First-principles data

Task: estimate the r2SCAN+U+rVV10 result for F3H2O2PbV (space group P-1).
Answer: distance between the nearest oxygen and hydrogen atoms 0.98 Å, distance between the nearest hydrogen and fluorine atoms 1.63 Å, distance between the nearest vanadium and fluorine atoms 1.92 Å and distance between the nearest lead and oxygen atoms 2.44 Å